MoCl5/hydroxylated bixbyite Y2O3(111), bridging OH density 3.1 nm⁻², coverage 0.52 × 10¹⁴ cm⁻², molecular state by r2SCAN+rVV10 (remark: at best metastable, as a reacted form is lower in r2SCAN+rVV10; a bond of the surface opens) -> energy cost of deforming the surface to its adsorbed geometry 2.52 eV, deformation energy of the adsorbate 1.95 eV, interaction energy between the deformed adsorbate and the deformed surface -8.46 eV, nonlocal correlation contribution to the adsorption energy (dispersion) -0.55 eV, ΔZPE of adsorption 0.03 eV, highest harmonic vibrational frequency of the adsorbate 752 cm⁻¹
InCl3 adsorbed on bare monoclinic ZrO2(-111), coverage 0.75 per nm², intact by r2SCAN+rVV10 -> energy cost of deforming the surface to its adsorbed geometry 1.06 eV, deformation energy of the adsorbate 0.98 eV, interaction energy between the deformed adsorbate and the deformed surface -5.02 eV, nonlocal correlation contribution to the adsorption energy (dispersion) -0.49 eV, ΔZPE of adsorption 0.03 eV, highest harmonic vibrational frequency of the adsorbate 370 cm⁻¹
Zr(NMe2)4 adsorbed on amorphous HfO2 with 6.7 F per nm², coverage 0.84 × 10¹⁴ cm⁻², molecular state by r2SCAN+rVV10 (remark: one small patch, and a learned potential made the glass; the surface is metastable, as it has a lower form) -> energy cost of deforming the surface to its adsorbed geometry 0.63 eV, deformation energy of the adsorbate 1.09 eV, interaction energy between the deformed adsorbate and the deformed surface -4.69 eV, nonlocal correlation contribution to the adsorption energy (dispersion) -1.02 eV
ZnEt2 adsorbed on fluorinated α-Al2O3(1-102), with 8.2 terminal F and 8.2 bridging F per nm², coverage 0.82 × 10¹⁴ cm⁻², molecular state by r2SCAN+rVV10 (remark: the surface is metastable, as it has a lower form; at best metastable, as a reacted form is lower in r2SCAN+rVV10) -> energy cost of deforming the surface to its adsorbed geometry 0.01 eV, deformation energy of the adsorbate 0.01 eV, interaction energy between the deformed adsorbate and the deformed surface -0.53 eV, nonlocal correlation contribution to the adsorption energy (dispersion) -0.36 eV
WCl5 on bare La2O3(0001) in its hexagonal polymorph, coverage 0.83 × 10¹⁴ cm⁻², molecular state by r2SCAN+rVV10 -> energy cost of deforming the surface to its adsorbed geometry 1.74 eV, deformation energy of the adsorbate 1.31 eV, interaction energy between the deformed adsorbate and the deformed surface -6.82 eV, nonlocal correlation contribution to the adsorption energy (dispersion) -0.62 eV, ΔZPE of adsorption 0.02 eV, highest harmonic vibrational frequency of the adsorbate 380 cm⁻¹
MeOH adsorbed on Si(111), with one F on each top Si atom, coverage 0.87 × 10¹⁴ cm⁻², molecular state by r2SCAN+rVV10 (remark: an idealized termination) -> energy cost of deforming the surface to its adsorbed geometry 0.27 eV, deformation energy of the adsorbate 0.01 eV, interaction energy between the deformed adsorbate and the deformed surface -0.67 eV, nonlocal correlation contribution to the adsorption energy (dispersion) -0.19 eV, ΔZPE of adsorption 0.07 eV, highest harmonic vibrational frequency of the adsorbate 3766 cm⁻¹
Sn(NMe2)4 adsorbed on fluorinated anatase TiO2(101), with 5.2 terminal F and 5.2 bridging F per nm², coverage 0.86 × 10¹⁴ cm⁻², molecular state by r2SCAN+rVV10 (remark: the gap nearly closes, so it's sensitive to the cell and method; at best metastable, as a reacted form is lower in r2SCAN+rVV10) -> energy cost of deforming the surface to its adsorbed geometry 0.52 eV, deformation energy of the adsorbate 0.36 eV, interaction energy between the deformed adsorbate and the deformed surface -2.17 eV, nonlocal correlation contribution to the adsorption energy (dispersion) -0.63 eV
Hf(NMe2)4 on bare ZrN(100), coverage 0.73 × 10¹⁴ cm⁻², molecular state by r2SCAN+rVV10 -> energy cost of deforming the surface to its adsorbed geometry 0.44 eV, deformation energy of the adsorbate 2.12 eV, interaction energy between the deformed adsorbate and the deformed surface -6.01 eV, nonlocal correlation contribution to the adsorption energy (dispersion) -1.21 eV
CO2 on the rutile SnO2 (110) surface, bare, coverage 0.78 × 10¹⁴ cm⁻², molecular state by r2SCAN+rVV10 -> energy cost of deforming the surface to its adsorbed geometry 0.92 eV, deformation energy of the adsorbate 2.59 eV, interaction energy between the deformed adsorbate and the deformed surface -4.31 eV, nonlocal correlation contribution to the adsorption energy (dispersion) -0.22 eV, ΔZPE of adsorption 0.05 eV, highest harmonic vibrational frequency of the adsorbate 1857 cm⁻¹